| Crystal | Symmetry | System | Theory | Remark | Surface energy γ [J m⁻²] |
|---|---|---|---|---|---|
| KSrBi(101̄0) | P6₃/mmc, No. 194 | film thickness 20.4 Å | MACE-MPA-0 (machine-learned potential) | - | 0.63 |
| Sc₄InSnC₂(112̄0) | P6̄m2, No. 187 | film thickness 5.0 Å | vdW-DF3-opt2 | doubtful: it includes the strain energy of another functional's geometry | 1.67 |
| GaAl4PSb4 | Imm2 | (100) surface, 4.3 Å film | r2SCAN+SOC | doubtful: it includes the strain energy of another functional's geometry | 0.53 |
| IrCo₄Pt(101̄0) | P3̄m1, No. 164 | film thickness 9.0 Å | r2SCAN | - | 2.24 |